amorphous InGaZnO4, O atom (bonded to 1 In, 1 Ga and 2 Zn; 3.31 Å from the defect) at interstitial H (charge +1; as a hydroxyl; nearest metals Ga at 2.3 Å, In at 2.6 Å, Ga at 2.6 Å, Zn at 2.7 Å and Ga at 2.9 Å)
functional: LAK on r2SCAN geometries
remark: such values missed their lab check; a learned potential made the glass
¹⁷O quadrupole coupling constant (C_Q): -2.22 MHz

non-crystalline In-Zn oxide of metal composition In:Zn = 2:1, O atom (bonded to 3 In and 1 Zn; 3.30 Å from the defect) at an O vacancy holding one H (charge +1; as H on metal; the missing O was bonded to 3 In and 1 Zn; nearest metals Zn at 2.2 Å, In at 2.2 Å, In at 2.3 Å, In at 2.3 Å and Zn at 3.4 Å)
functional: HSE06 on r2SCAN geometries
remark: such values missed their lab check; a learned potential made the glass
¹⁷O quadrupole coupling constant (C_Q): 2.98 MHz

a-In–Ga–Zn–O with cation ratio In:Ga:Zn = 4:2:3, O atom (bonded to 1 In and 3 Zn at 1.93 to 2.32 Å), pristine structure from quench run 4
functional: r2SCAN with semicore states
remark: such values missed their lab check; a learned potential made the glass
¹⁷O quadrupole coupling constant (C_Q): 3.10 MHz

a-In–Ga–Zn–O with cation ratio In:Ga:Zn = 3:1:1, O atom (bonded to 2 In, 1 Ga and 1 Zn; 3.16 Å from the defect) at interstitial H (charge -1; as a hydroxyl; nearest metals Zn at 2.3 Å, Zn at 2.4 Å, Ga at 2.5 Å, Ga at 2.6 Å and In at 2.6 Å)
functional: r2SCAN meta-GGA
remark: such values missed their lab check; a learned potential made the glass; it may ionize in a larger cell; metals trap two of the electrons, and in HSE06 such forms are almost never as stable as charge +1
¹⁷O quadrupole coupling constant (C_Q): -2.12 MHz
EFG tensor asymmetry: 0.79

a-In–Ga–Zn–O with cation ratio In:Ga:Zn = 1:1:2, O atom (bonded to 3 Zn; to 4 Zn without the defect; 3.51 Å from the defect) at an O vacancy holding two H (charge 0; as two H on metals; the missing O was bonded to 3 In and 1 Zn; nearest metals In at 2.1 Å, Zn at 2.3 Å, In at 2.5 Å, In at 2.6 Å and Zn at 3.4 Å)
functional: HSE06 on r2SCAN geometries
remark: such values missed their lab check; a learned potential made the glass; includes a lasting rearrangement of the glass
¹⁷O quadrupole coupling constant (C_Q): 3.73 MHz

amorphous In-Ga-Zn oxide (In:Ga:Zn = 3:1:2), O atom (bonded to 2 In, 1 Ga and 1 Zn at 1.85 to 2.34 Å), defect-free, quenched sample 6
functional: LAK on r2SCAN geometries
remark: such values missed their lab check; a learned potential made the glass
¹⁷O quadrupole coupling constant (C_Q): -2.14 MHz

non-crystalline In-Ga oxide of metal composition In:Ga = 1:1, O atom (bonded to 2 In and 1 Ga; 1.55 Å from the defect) at interstitial H (charge -1; as a hydroxyl; nearest metals Ga at 2.4 Å, Ga at 2.4 Å, Ga at 2.6 Å, In at 2.9 Å and In at 3.1 Å)
functional: LAK on r2SCAN geometries
remark: such values missed their lab check; a learned potential made the glass; it may ionize in a larger cell; metals trap two of the electrons, and in HSE06 such forms are almost never as stable as charge +1; includes a lasting rearrangement of the glass
¹⁷O quadrupole coupling constant (C_Q): 3.77 MHz

a-In–Ga–Zn–O with cation ratio In:Ga:Zn = 1:3:6, O atom (bonded to 2 Ga and 1 Zn; 3.09 Å from the defect) at an O vacancy holding two H (charge 0; as two H on metals; the missing O was bonded to 1 Ga and 3 Zn; nearest metals Zn at 2.0 Å, Zn at 2.1 Å, Ga at 2.6 Å, Zn at 2.8 Å and Zn at 3.3 Å)
functional: r2SCAN meta-GGA
remark: such values missed their lab check; a learned potential made the glass
¹⁷O quadrupole coupling constant (C_Q): 4.87 MHz
EFG tensor asymmetry: 0.24

non-crystalline In-Ga oxide of metal composition In:Ga = 1:2, O atom (bonded to 2 In and 1 Ga; 3.65 Å from the defect) at interstitial H (charge -1; as a hydroxyl; nearest metals Ga at 2.5 Å, In at 2.6 Å, Ga at 2.7 Å, In at 2.7 Å and In at 3.5 Å)
functional: LAK on r2SCAN geometries
remark: such values missed their lab check; a learned potential made the glass; metals trap two of the electrons, and in HSE06 such forms are almost never as stable as charge +1; includes a lasting rearrangement of the glass
¹⁷O quadrupole coupling constant (C_Q): 3.97 MHz

a-In–Ga–Zn–O with cation ratio In:Ga:Zn = 1:2:1, O atom (bonded to 3 Ga; 3.87 Å from the defect) at an O vacancy holding two H (charge +2; as one H on metal and a hydroxyl; the missing O was bonded to 1 Ga and 3 Zn; nearest metals Zn at 1.8 Å, Zn at 1.9 Å, Zn at 2.1 Å, Ga at 2.4 Å and In at 3.4 Å)
functional: LAK on r2SCAN geometries
remark: such values missed their lab check; a learned potential made the glass
¹⁷O quadrupole coupling constant (C_Q): 5.93 MHz

a-In–Ga–Zn–O with cation ratio In:Ga:Zn = 2:2:1, O atom (bonded to 3 In and 1 Ga; 3.91 Å from the defect) at interstitial H (charge +1; as a hydroxyl; nearest metals Ga at 2.4 Å, In at 2.6 Å, In at 2.7 Å, In at 3.0 Å and Ga at 3.3 Å)
functional: HSE06 on r2SCAN geometries
remark: such values missed their lab check; a learned potential made the glass; includes a lasting rearrangement of the glass
¹⁷O quadrupole coupling constant (C_Q): 2.15 MHz

non-crystalline In-Zn oxide of metal composition In:Zn = 1:3, O atom (bonded to 2 In and 2 Zn; 3.41 Å from the defect) at an O vacancy (charge 0; the missing O was bonded to 1 In and 3 Zn; nearest metals Zn at 1.7 Å, Zn at 1.9 Å, In at 2.2 Å, Zn at 2.4 Å and Zn at 3.1 Å)
functional: r2SCAN meta-GGA
remark: such values missed their lab check; a learned potential made the glass; it may ionize in a larger cell
¹⁷O quadrupole coupling constant (C_Q): 0.85 MHz
EFG tensor asymmetry: 0.71